First-principles data

Task: estimate the LDA result for Li3AlGa2O6 in C2/m, #12.
Answer: electron effective mass 0.47 m_e

Q: What does PET-OMat-S (machine-learned potential) give for NbCuAl in I4mm, #107?
A: The bulk modulus is 148 GPa.

Q: What does GGA-PBEsol give for LiMgPdSn-type CrFeCoGe?
A: The formation energy is -0.11 eV/atom.

Q: What does r²SCAN give for Pt substituting for Ni in NiAlS2 in I-42d, #122 (x_Pt = 10%) (remark: doubtful: the cells may differ in a second way, such as a distortion that only some of them made, so their differences needn't come from the stated change)?
A: The density of states within about 0.4 eV of the Fermi level is 0.317 states/eV per atom, the spin polarisation near the Fermi level is -87.99 % and the largest spin moment on one atom is 0.968 μB.

Task: estimate the r²SCAN result for Sb substituting for Te in a sheet of WSTe (1 out of 12).
Answer: substitution energy 1.39 eV

Task: estimate the HSE result for CoFe3Ni8 in Fmmm, #69.
Answer: magnetic moment 1.44 μB/atom

Task: estimate the HISS result for neutral antisite Ga on the Cu sublattice in CaCu2Ga3 in P6/mmm, #191 (36-atom supercell).
Answer: density of states within about 0.4 eV of the Fermi level 0.190 states/eV per atom

Q: What does LDA give for a (0001)-oriented surface of Ti2TaMo2 in R-3m, #166 (4.6 Å thick film)?
A: The density of states within about 0.2 eV of the Fermi level is 0.935 states/eV per atom.